Simulation summary

trigonal Ba1 Be1 Se2 in P3m1; PBEsol; hole conductivity effective mass (directional harmonic mean): 0.707 m_e
Sn5MgO6 in P4mm, +0.75% biaxial strain in the (001) plane; rev-vdW-DF2; hole conductivity effective mass (directional harmonic mean): 1.397 m_e; E(ε) − E(0): 0.911 meV atom⁻¹; average in-plane stress (σ_xx + σ_yy)/2 (tensile > 0): 1.212 GPa
orthorhombic Ga2 N3 Y1 in Immm; LDA (remark: doubtful); hole conductivity effective mass (directional harmonic mean): 0.624 m_e
monoclinic Ge1 O4 Sn2 Zn1 in Cm; PBEsol (remark: doubtful); hole conductivity effective mass (directional harmonic mean): 1.377 m_e